Calculated properties

According to r2SCAN+rVV10, TlSeO2F [P21/m] has a mean Tl Bader volume of 29.6 Å3, a mean Se Bader volume of 15.0 Å3, a mean O Bader volume of 16.6 Å3 and a mean F Bader volume of 15.7 Å3. At the r2SCAN level, YMgZn3 [Cmcm] shows a mean Y Bader volume of 16.1 Å3, a mean Mg Bader volume of 8.0 Å3 and a mean Zn Bader volume of 24.1 Å3. At the r2SCAN level, Li4RhF7 [F-43m] shows a mean Li Bader volume of 2.9 Å3, a mean Rh Bader volume of 12.1 Å3 and a mean F Bader volume of 15.9 Å3. At the r2SCAN+rVV10 level, Sr8P2N3 [C2/m] shows a mean Sr Bader volume of 22.9 Å3, a mean P Bader volume of 53.4 Å3 and a mean N Bader volume of 23.2 Å3. At the r2SCAN+U level, AgMnPuO6 [P-31c] shows a mean Ag Bader volume of 16.7 Å3, a mean Mn Bader volume of 6.8 Å3, a mean Pu Bader volume of 13.5 Å3 and a mean O Bader volume of 13.1 Å3. At the r2SCAN level, K6H2ClF3 [C2/m] shows a mean K Bader volume of 21.5 Å3, a mean H Bader volume of 21.5 Å3, a mean Cl Bader volume of 34.4 Å3 and a mean F Bader volume of 19.5 Å3. At the r2SCAN level, NbPt12Zn3 [P4/mmm] shows a mean Nb Bader volume of 11.2 Å3, a mean Pt Bader volume of 16.6 Å3 and a mean Zn Bader volume of 9.9 Å3. According to r2SCAN+rVV10, C18H16O4 [P21] has a mean C Bader volume of 9.7 Å3, a mean H Bader volume of 6.4 Å3 and a mean O Bader volume of 15.9 Å3.